Computed values

With r2SCAN-D4/SMD//B3LYP-D4, we obtain for the aqueous cleavage of the Cd-Te bond of Cd(OH)(H2O)2-TeH (a cluster model of CdTe) by HF (3 further explicit waters, etchant at 1 mol/L, a path on which the metal first binds the new group) (remark: this method missed its lab check; the metal has fewer neighbors than in many solids, so may react far more easily than its film; the metal may hold too few waters; ωB97M-V's barriers on metals are below measured ones) a Gibbs free energy barrier at 25 °C (largest rise from the reactants or any preceding minimum) of 69.2 kJ mol⁻¹ and a log10(k_Eyring/s⁻¹) per bond at 25 °C with 1 mol/L etchant of 0.7.